Relaxed structures from a DFT study of C on P's site at the In core of the 30° Shockley partial in InP (F-43m)

They can include metastable forms and reference structures, such as a clean host or a free molecule. Learned potentials proposed many of the starting structures, and made any amorphous part.

The defect in the dipole's cell (CIn288P287, charge +1), relaxed in r2SCAN:
576
Lattice="22.3452 -20.4671 0.9988 21.172 20.4671 -0.9253 0 0 16.707" pbc="T T T"
P 13.004 9.797 -0.402
P 27.514 9.777 -0.255
In 29.913 10.633 -0.348
In 15.427 10.657 -0.283
P 15.45 13.226 -0.273
P 17.893 6.393 -0.223
P 25.143 6.372 -0.188
In 20.312 7.23 -0.186
In 27.545 7.225 -0.245
P 20.283 9.785 -0.206
In 22.696 10.63 -0.2
P 22.698 13.186 -0.165
In 17.884 14.047 -0.18
In 25.103 14.036 -0.2
P 22.811 2.966 -0.099
In 17.968 3.841 -0.149
In 25.213 3.819 -0.119
P 17.961 16.604 -0.089
P 25.128 16.591 -0.12
In 20.382 17.474 -0.067
In 15.861 0.444 0.039
In 22.953 0.413 0.034
P 13.523 -0.48 0.141
In 20.705 -2.983 0.175
In 13.55 -3.035 0.293
In 27.993 -2.995 0.258
P 30.527 -7.236 0.402
P 32.978 -3.756 0.397
In 11.178 -6.569 0.48
In 32.947 -6.336 0.499
P 11.228 -4.054 0.492
P 8.74 -7.292 0.615
In 6.345 -3.009 0.735
In 35.422 -2.919 0.845
P 6.386 -0.445 0.867
In 4.051 0.466 0.984
P 35.598 -0.373 1.15
P 42.902 -0.43 1.069
In 40.491 0.427 1.11
P 4.403 3 1.24
In 6.856 3.83 1.303
P 6.919 6.386 1.421
In 35.935 3.854 1.46
P 35.973 6.411 1.54
P 9.972 -0.638 1.632
In 9.357 7.202 1.619
P 11.891 2.922 1.719
P 33.523 3.11 1.685
In 31.148 7.279 1.699
P 31.135 9.824 1.726
In 11.793 10.668 1.672
In 14.301 3.829 1.847
P 14.242 6.387 1.767
P 28.764 6.385 1.834
P 16.646 9.8 1.817
In 26.31 10.628 1.842
In 28.822 3.828 1.91
P 21.524 6.378 1.91
In 16.665 7.239 1.852
In 23.935 7.224 1.901
P 23.903 9.78 1.886
In 19.07 10.636 1.88
P 19.086 13.194 1.911
P 26.304 13.183 1.874
In 21.502 14.048 1.929
P 31.261 -0.467 2.03
P 19.185 2.979 1.962
P 26.429 2.965 1.972
In 21.597 3.823 1.98
P 21.561 16.606 2.018
In 23.972 17.469 1.994
P 24.183 -0.445 2.126
In 12.242 0.41 2.143
In 19.356 0.43 2.143
In 26.579 0.412 2.102
In 21.92 -16.625 2.233
P 16.954 -0.424 2.189
P 19.508 -17.486 2.27
P 21.998 -14.067 2.327
In 24.415 -13.217 2.336
In 21.995 -6.395 2.342
P 21.929 -3.839 2.269
In 17.106 -2.978 2.301
In 24.341 -2.997 2.281
In 33.516 0.636 2.305
In 17.199 -13.199 2.383
P 24.441 -10.657 2.371
P 17.201 -10.645 2.419
In 19.61 -9.797 2.371
In 26.862 -9.815 2.419
P 26.853 -7.255 2.391
P 19.583 -7.24 2.357
In 14.755 -6.403 2.446
P 29.229 -3.85 2.375
P 14.712 -3.846 2.408
In 31.648 -2.973 2.415
In 29.274 -6.41 2.47
In 9.962 -3.104 2.475
P 31.725 -10.689 2.567
In 12.376 -9.816 2.565
P 12.359 -7.268 2.607
P 34.161 -7.223 2.612
In 7.534 -6.44 2.713
In 36.594 -6.397 2.821
P 7.559 -3.888 2.773
In 7.814 0.426 2.802
P 36.652 -3.835 2.914
In 39.1 -3.012 3.004
P 2.95 -0.437 3.086
In 0.556 0.434 3.13
P 39.348 -0.461 3.206
In 36.962 0.381 3.254
P 8.131 2.926 3.377
P 37.092 2.957 3.537
In 34.784 7.259 3.645
In 10.589 3.723 3.746
P 10.582 6.307 3.731
In 32.383 3.983 3.799
P 32.352 6.509 3.791
In 12.998 7.213 3.838
P 13.004 9.786 3.779
In 29.928 10.654 3.827
In 27.556 7.237 3.924
P 27.526 9.791 3.92
In 15.429 10.638 3.902
P 15.452 13.202 3.922
P 15.526 2.974 3.974
P 30.042 2.966 3.981
In 17.952 3.826 4.033
P 17.883 6.385 3.955
P 25.154 6.377 3.987
In 20.304 7.227 3.992
P 20.282 9.786 3.971
In 22.697 10.637 3.976
P 22.709 13.197 4.01
In 17.878 14.04 4.004
In 25.12 14.053 3.976
P 22.82 2.969 4.076
In 25.221 3.822 4.053
P 17.94 16.598 4.098
P 25.184 16.616 4.056
In 20.361 17.463 4.117
P 27.748 -0.456 4.228
P 20.593 -0.435 4.219
In 15.665 0.429 4.24
In 22.988 0.418 4.21
In 30.134 0.392 4.161
P 23.118 -17.477 4.319
In 25.542 -16.617 4.332
In 18.313 -16.629 4.372
P 25.623 -14.06 4.429
In 20.796 -13.211 4.421
P 23.207 -7.245 4.438
In 18.381 -6.394 4.449
P 25.565 -3.85 4.389
P 18.322 -3.839 4.383
In 20.724 -2.988 4.353
In 27.982 -3.002 4.435
P 13.225 -0.434 4.369
P 18.387 -14.067 4.46
In 28.049 -13.215 4.5
P 20.812 -10.651 4.459
P 28.088 -10.652 4.519
In 16.006 -9.8 4.519
In 23.226 -9.803 4.456
P 15.978 -7.248 4.516
In 25.626 -6.408 4.468
In 13.478 -2.985 4.474
P 13.607 -10.664 4.613
In 30.516 -9.804 4.635
P 30.532 -7.229 4.576
P 32.988 -3.733 4.562
In 11.116 -6.359 4.668
In 32.95 -6.321 4.67
P 11.06 -3.768 4.686
P 8.735 -7.261 4.792
In 6.429 -3.002 4.904
In 35.456 -2.972 5.013
P 6.717 -0.44 4.994
In 4.266 0.425 5.131
In 33.607 0.647 5.12
P 42.874 -0.445 5.273
In 40.491 0.431 5.333
P 35.857 -0.466 5.431
P 4.434 2.979 5.406
In 6.875 3.812 5.461
In 35.962 3.898 5.647
P 6.928 6.376 5.584
P 35.986 6.442 5.726
In 9.36 7.202 5.788
In 11.792 10.671 5.846
P 11.84 2.888 5.927
P 33.576 3.098 5.858
In 31.143 7.299 5.893
P 31.134 9.838 5.91
In 14.272 3.799 6.037
In 28.818 3.834 6.043
P 14.228 6.364 5.95
P 28.763 6.391 6.009
In 16.653 7.227 6.032
P 16.641 9.791 6.005
In 26.309 10.623 6.015
P 19.191 2.979 6.133
P 26.428 2.968 6.15
P 21.526 6.378 6.083
In 23.937 7.223 6.072
P 23.902 9.778 6.059
In 19.066 10.632 6.057
P 19.087 13.192 6.092
P 26.298 13.176 6.054
In 21.502 14.048 6.105
P 31.501 -0.377 6.245
In 21.602 3.823 6.152
P 21.563 16.607 6.191
In 23.975 17.479 6.154
P 16.974 -0.434 6.287
P 24.173 -0.444 6.326
In 19.37 0.429 6.279
In 26.564 0.416 6.305
In 21.92 -16.617 6.415
P 19.508 -17.48 6.452
P 21.998 -14.059 6.505
In 24.413 -13.202 6.515
P 24.445 -10.643 6.547
P 19.585 -7.235 6.543
In 21.997 -6.393 6.524
P 14.713 -3.856 6.534
P 21.931 -3.837 6.457
P 29.262 -3.821 6.542
In 17.105 -2.986 6.457
In 24.344 -2.997 6.464
In 17.216 -13.186 6.562
P 17.207 -10.634 6.605
In 19.616 -9.79 6.553
In 26.868 -9.801 6.599
P 26.866 -7.239 6.567
In 14.761 -6.411 6.602
In 29.29 -6.387 6.643
In 31.681 -2.916 6.587
In 12.103 0.403 6.564
P 31.726 -10.689 6.741
In 12.382 -9.828 6.693
P 12.364 -7.28 6.693
P 34.159 -7.22 6.786
In 7.528 -6.456 6.903
In 9.926 -3.102 6.914
In 36.597 -6.411 7.015
P 7.528 -3.908 6.993
P 36.651 -3.852 7.112
In 39.093 -3.008 7.199
P 2.976 -0.425 7.19
In 7.674 0.445 7.225
In 0.574 0.434 7.281
P 39.346 -0.457 7.438
In 36.983 0.448 7.535
P 8.087 2.964 7.577
P 9.928 -0.629 7.737
P 37.112 3 7.728
In 34.779 7.286 7.825
In 10.558 3.745 7.942
In 32.364 3.935 7.924
P 10.573 6.325 7.91
P 32.365 6.472 7.963
In 12.994 7.222 8.016
P 13.003 9.797 7.956
In 29.913 10.634 8.014
P 15.555 2.978 8.146
P 17.892 6.394 8.131
In 27.547 7.226 8.1
P 20.282 9.785 8.147
P 27.514 9.778 8.098
In 15.428 10.651 8.089
P 15.451 13.219 8.125
P 30.016 3.005 8.152
In 17.966 3.842 8.203
In 25.214 3.821 8.228
P 25.144 6.374 8.165
In 20.311 7.23 8.165
In 22.696 10.63 8.151
P 22.698 13.186 8.187
In 17.883 14.048 8.185
In 25.103 14.036 8.152
P 25.128 16.59 8.233
In 30.194 0.461 8.273
P 22.813 2.967 8.255
P 17.953 16.607 8.283
In 20.377 17.473 8.297
P 20.549 -0.428 8.405
P 27.819 -0.441 8.391
In 15.859 0.444 8.391
In 22.956 0.415 8.398
P 23.125 -17.477 8.494
In 25.552 -16.618 8.495
In 20.707 -2.981 8.531
P 13.522 -0.48 8.494
In 18.345 -16.616 8.565
P 18.397 -14.058 8.642
P 25.627 -14.06 8.597
In 20.806 -13.203 8.603
P 20.822 -10.645 8.637
In 23.236 -9.796 8.636
P 23.221 -7.238 8.616
In 18.368 -6.386 8.628
In 25.64 -6.396 8.645
P 18.3 -3.829 8.562
P 25.588 -3.837 8.566
In 13.55 -3.035 8.646
In 28.01 -2.994 8.606
In 28.057 -13.225 8.668
P 28.09 -10.658 8.694
In 15.992 -9.79 8.698
P 15.959 -7.235 8.697
P 32.969 -3.746 8.741
P 13.581 -10.628 8.793
In 30.516 -9.807 8.81
P 30.528 -7.23 8.753
In 11.178 -6.569 8.832
In 32.947 -6.334 8.848
P 11.227 -4.053 8.844
P 8.74 -7.291 8.972
In 6.346 -3.009 9.087
In 35.421 -2.999 9.198
P 6.387 -0.445 9.222
In 4.052 0.468 9.341
P 42.91 -0.433 9.463
P 35.74 -0.454 9.611
In 40.504 0.428 9.551
P 4.404 3.003 9.594
In 6.856 3.833 9.656
P 6.921 6.391 9.775
In 33.56 0.663 9.926
In 35.999 3.892 9.852
P 35.981 6.436 9.899
P 9.972 -0.638 9.982
P 33.565 3.147 10.034
In 9.359 7.209 9.974
In 11.795 10.682 10.026
P 11.891 2.922 10.072
P 14.243 6.387 10.121
In 31.154 7.273 10.069
P 31.138 9.818 10.088
In 14.301 3.829 10.201
In 28.805 3.847 10.237
P 28.763 6.397 10.188
In 16.666 7.237 10.209
P 16.65 9.796 10.182
P 23.902 9.781 10.237
In 19.073 10.635 10.235
In 26.309 10.629 10.193
P 26.305 13.183 10.226
P 19.183 2.979 10.313
P 26.425 2.968 10.324
In 21.594 3.825 10.33
P 21.523 6.379 10.262
In 23.932 7.227 10.251
P 19.091 13.192 10.269
In 21.506 14.044 10.285
In 23.976 17.467 10.348
P 31.388 -0.431 10.443
P 21.566 16.601 10.373
P 16.949 -0.425 10.542
P 24.203 -0.439 10.486
In 12.242 0.41 10.496
In 19.35 0.43 10.495
In 26.605 0.418 10.469
P 19.517 -17.481 10.647
In 21.931 -16.62 10.599
P 21.937 -3.833 10.623
In 24.35 -2.992 10.636
P 22.004 -14.061 10.685
In 17.215 -13.188 10.742
In 24.421 -13.209 10.693
P 24.449 -10.648 10.726
In 19.615 -9.79 10.727
P 19.588 -7.235 10.711
P 26.869 -7.239 10.746
In 22 -6.39 10.696
P 29.263 -3.822 10.728
In 17.104 -2.979 10.654
P 17.206 -10.637 10.774
In 26.871 -9.803 10.775
In 14.754 -6.404 10.798
In 29.292 -6.39 10.826
P 14.71 -3.847 10.761
In 9.962 -3.104 10.827
In 31.7 -2.984 10.809
P 31.729 -10.68 10.921
In 12.378 -9.818 10.912
P 12.358 -7.27 10.958
P 34.164 -7.205 10.966
In 7.534 -6.438 11.067
P 7.559 -3.887 11.126
In 36.586 -6.349 11.207
In 7.819 0.429 11.153
P 36.615 -3.778 11.335
In 39.073 -2.993 11.366
P 2.965 -0.44 11.447
In 0.576 0.435 11.504
P 39.216 -0.432 11.601
P 8.133 2.929 11.728
In 36.792 0.379 11.944
P 37.084 2.964 11.942
In 34.783 7.266 12.004
In 10.591 3.726 12.099
P 10.584 6.311 12.084
P 32.368 6.451 12.146
P 13.005 9.793 12.131
In 32.352 3.917 12.171
In 13 7.218 12.191
In 29.927 10.655 12.183
P 15.526 2.973 12.327
P 30.002 2.998 12.337
P 17.885 6.38 12.31
P 25.148 6.382 12.339
In 20.305 7.225 12.345
In 27.548 7.243 12.278
P 20.285 9.783 12.325
P 27.524 9.796 12.273
In 22.699 10.635 12.33
In 15.427 10.652 12.259
P 15.452 13.218 12.284
In 25.123 14.051 12.329
P 22.814 2.971 12.426
In 17.952 3.822 12.386
In 25.211 3.829 12.403
P 22.714 13.194 12.364
In 17.881 14.049 12.356
P 17.939 16.604 12.446
P 25.189 16.613 12.409
In 30.191 0.463 12.543
In 20.361 17.459 12.468
P 20.588 -0.436 12.569
P 27.816 -0.444 12.581
In 15.662 0.428 12.593
In 22.981 0.42 12.556
P 23.128 -17.475 12.682
In 25.55 -16.611 12.689
P 18.321 -3.84 12.735
P 25.58 -3.839 12.742
In 20.723 -2.988 12.705
P 13.222 -0.434 12.722
In 18.319 -16.634 12.752
P 18.385 -14.069 12.822
P 25.629 -14.054 12.785
In 20.796 -13.209 12.778
P 20.814 -10.649 12.813
In 23.23 -9.799 12.81
P 23.214 -7.239 12.792
In 18.38 -6.394 12.802
In 25.635 -6.4 12.822
In 13.476 -2.985 12.828
In 28.001 -2.999 12.79
In 28.055 -13.205 12.854
P 28.097 -10.64 12.874
In 16.003 -9.801 12.874
P 15.976 -7.249 12.869
P 30.553 -7.205 12.931
P 33.049 -3.685 12.935
P 13.601 -10.662 12.966
In 30.526 -9.785 12.988
In 11.115 -6.36 13.02
In 32.976 -6.282 13.029
P 11.059 -3.769 13.038
P 8.735 -7.26 13.146
In 6.433 -3.001 13.257
P 6.731 -0.44 13.347
In 35.478 -2.638 13.411
In 4.284 0.426 13.484
P 42.86 -0.447 13.624
C 35.691 -0.416 13.723
In 40.467 0.411 13.682
P 4.442 2.981 13.76
In 6.881 3.816 13.814
P 6.932 6.38 13.937
In 35.973 3.939 14.037
In 33.79 0.526 14.117
P 35.971 6.47 14.094
In 9.364 7.209 14.141
P 33.586 3.054 14.216
In 31.148 7.28 14.243
In 11.796 10.682 14.197
P 11.841 2.888 14.28
P 14.229 6.364 14.302
P 31.134 9.823 14.256
In 14.273 3.799 14.39
In 28.788 3.852 14.423
P 21.526 6.377 14.438
P 28.756 6.401 14.361
In 16.655 7.225 14.384
In 23.935 7.223 14.428
P 16.645 9.788 14.352
P 23.901 9.777 14.415
In 19.069 10.631 14.409
In 26.308 10.623 14.371
P 19.092 13.19 14.439
P 26.298 13.176 14.41
P 19.19 2.978 14.487
P 26.41 2.967 14.496
In 21.601 3.823 14.507
In 21.507 14.045 14.457
P 21.57 16.603 14.538
In 23.98 17.477 14.505
P 16.971 -0.435 14.639
P 31.489 -0.412 14.62
In 19.366 0.427 14.63
In 26.557 0.415 14.638
P 24.167 -0.446 14.663
P 19.513 -17.497 14.818
In 21.919 -16.618 14.773
P 21.931 -3.838 14.808
In 17.103 -2.987 14.81
In 24.343 -2.997 14.815
P 21.997 -14.061 14.86
In 17.213 -13.184 14.923
In 24.412 -13.202 14.869
P 24.445 -10.644 14.901
In 19.614 -9.791 14.907
P 19.584 -7.236 14.896
P 26.867 -7.239 14.922
In 21.996 -6.394 14.877
P 14.711 -3.857 14.887
P 29.257 -3.825 14.906
In 12.103 0.404 14.919
P 17.204 -10.633 14.96
In 12.377 -9.827 15.049
In 26.868 -9.802 14.953
P 12.361 -7.279 15.047
In 14.759 -6.412 14.956
In 29.292 -6.393 15
In 31.685 -2.972 14.955
P 31.731 -10.681 15.093
P 34.163 -7.207 15.14
In 7.528 -6.454 15.256
In 36.58 -6.338 15.345
P 7.529 -3.907 15.348
In 9.927 -3.103 15.268
P 36.63 -3.768 15.443
In 39.088 -2.997 15.545
P 2.986 -0.427 15.534
In 36.768 0.328 15.618
In 0.586 0.433 15.615
In 7.679 0.446 15.58
P 39.219 -0.44 15.74
P 8.089 2.965 15.931
P 9.931 -0.629 16.095
P 37.077 2.91 16.062
In 34.762 7.293 16.199
In 10.559 3.746 16.295
In 32.356 3.896 16.315
P 10.574 6.326 16.262
P 32.359 6.445 16.307
In 12.995 7.222 16.367
P 15.556 2.978 16.5
P 29.993 2.997 16.499
In 30.155 0.455 16.643
P 27.779 -0.447 16.721
P 23.132 -17.479 16.844
In 25.556 -16.618 16.847
P 20.546 -0.43 16.754
In 18.292 -16.647 16.906
P 25.628 -14.061 16.949
P 18.298 -3.831 16.914
P 25.575 -3.845 16.917
P 18.382 -14.081 16.994
In 20.79 -13.217 16.956
In 28.057 -13.227 17.021
P 20.814 -10.656 16.989
P 28.089 -10.661 17.047
In 23.227 -9.805 16.989
P 23.213 -7.246 16.968
In 18.366 -6.388 16.981
In 25.632 -6.404 16.998
In 15.988 -9.792 17.054
P 15.957 -7.236 17.051
P 13.574 -10.623 17.151
In 30.515 -9.811 17.164
